First-principles data

formula, symmetry, case, theory, remark, result
Cu3NiCo2 (11-20) surface, "P3m1, no. 156", 3.7 Å slab, PBEsol, -, γ_surf 2.4 J m⁻²
Ni6PdFe3, "P21/m, no. 11", -, EAM (force field), without LO-TO splitting, highest phonon wavenumber at q = 0 (without LO–TO splitting) 278 1/cm
LiO2 (001) surface, "Pbca, no. 61", 3.7 Å slab, vdW-DF3-opt1, -, ionization energy 6.3 eV
Ta3Zr2Ge4, "P21/c, no. 14", -, PBEsol, -, lowest optical phonon frequency at Γ (imaginary shown as negative) 85.98 1/cm
IrRu2Sc3, -, "(10-10)-oriented slab, approximately 8 Å thick, {211} in cubic notation, with platinum replacing the outermost iridium", MS-PBEl, -, work function φ 3.5 eV
SnAu3Sb2 (100) surface, "I4/mmm, no. 139", 4.0 Å slab, HISS, -, average DOS within approximately ±0.2 eV of the Fermi level 0.348 states/eV per atom
ordered InP0.5As0.25Sb0.25, "I-42m, no. 121", "Si(As) center, 1-in-4 replacement", HSE06, doubtful: it includes the strain energy of another functional's geometry, energy of substitution 1.9 eV
Ni2PdCo3 (11-20) surface, "P-6m2, no. 187", 6.3 Å slab, HSE06, -, calculated VBM–CBM gap 0.0 eV
AlIn2Ga3As2Sb4, C222, -, PBEsol, -, ΔH_f 0.0 eV/atom
Pb3SSeTe, P21/m, -, HSE06, -, calculated VBM–CBM gap 1.4 eV
ordered GeS0.375Se0.5Te0.125, "Pm, no. 6", "Vac(Se)⁰ center (site 4 of 4), 32 atoms per supercell, pure elements as reference", rev-vdW-DF2, doubtful: it includes the strain energy of another functional's geometry, ΔE_f 2.1 eV
BiBa4TeO, "Cmcm, no. 63", "Vac(Te)⁰ center, 28 atoms per supercell, pure elements as reference", PBEsol, doubtful: it relaxed to a cell whose proportions differ from the given one's by over 8%, ΔE_f 4.1 eV
ordered MnRu2Sb0.75As0.25, "Pm-3m, no. 221", -, PBEsol+DMFT, -, max. long-lived d moment (PM state) 3.710 μB; maximum short-time (τ = 0) d-shell moment 3.830 μB
Pt3SrSi2, "P63/mmc, no. 194", -, SCAN+rVV10, -, average DOS within approximately ±0.4 eV of the Fermi level 0.349 states/eV per atom
HfTaSe, P4/nmm, "sheet, 3 layers", r2SCAN+D3(BJ), -, mean nearest-neighbour distance 2.743 Å; out-of-plane distance between the outermost atoms 26.71 Å; mean interlayer spacing ⟨d⟩ 9.773 Å
Pt2Mg3Ba2 (110) surface, "C2/m, no. 12", 4.0 Å slab, MACE-MPA-0 (machine-learned potential), -, γ_surf 0.5 J m⁻²